| Crystal | Space group | Case | Functional | Remark | Defect formation energy [eV] |
|---|---|---|---|---|---|
| orthorhombic Mn3Fe3Ga2 | Pmmm | neutral Fe antisite on the Ga site, 32-atom supercell, referenced to the pure elements | r²SCAN | doubtful | 1.1 |